Calculated properties

Within HSE06 on r2SCAN geometries, a Ga atom (bonded to 4 O; 3.68 Å from the defect) at interstitial H (charge -1; as H on metal; nearest metals Ga at 1.5 Å, Ga at 2.0 Å, Ga at 3.2 Å, Zn at 3.3 Å and Ga at 3.6 Å) in amorphous Ga-Zn oxide (Ga:Zn = 5:1) (remark: such values missed their lab check; a learned potential made the glass; usually not the lowest form at this charge; includes a lasting rearrangement of the glass) is found to have a quadrupole interaction constant C_Q of the ⁷¹Ga nucleus of 23.2 MHz. Within LAK on r2SCAN geometries, a Ga atom (bonded to 4 O; 2.94 Å from the defect) at interstitial H (charge +1; as a hydroxyl; nearest metals Ga at 2.4 Å, Zn at 2.5 Å, Ga at 2.9 Å, In at 3.0 Å and In at 3.0 Å) in a-InGaZnO (In:Ga:Zn = 1:3:2) (remark: such values missed their lab check; a learned potential made the glass) is found to have a quadrupole interaction constant C_Q of the ⁷¹Ga nucleus of -15.0 MHz. A Ga atom (bonded to 5 O at 1.87 to 2.07 Å) in Ga₂O₃ in the amorphous phase (no defects, quench #4) was studied in r2SCAN with semicore states (remark: such values missed their lab check; a learned potential made the glass), where its quadrupole interaction constant C_Q of the ⁷¹Ga nucleus equals -16.6 MHz. Within LAK on r2SCAN geometries, a Ga atom (bonded to 4 O; 3.15 Å from the defect) at an O vacancy holding one H (charge +1; as H on metal; the missing O was bonded to 3 In; nearest metals In at 2.0 Å, In at 2.1 Å, In at 2.5 Å, Ga at 3.2 Å and In at 3.5 Å) in amorphous In-Ga-O with In:Ga = 1:1 (remark: such values missed their lab check; a learned potential made the glass) is found to have a quadrupole interaction constant C_Q of the ⁷¹Ga nucleus of 18.0 MHz.